Calculated properties

formation of [Si(C$_2$O$_4$)(OH)$_3$]⁻ from aqueous [Si(C$_2$HO$_4$)(OH)$_3$(H$_2$O)] with release of H$_2$O and H⁺, ligand, in any protonation state: oxalate by PBE0-D3(BJ)/SMD//B3LYP-D4 with no outer waters and a literature proton hydration energy (remark: the same calculation in ωB97M-V/SMD missed its lab check; the method's mean absolute error on like measurements is 4.1 log units) → pKa at 25 °C -5.5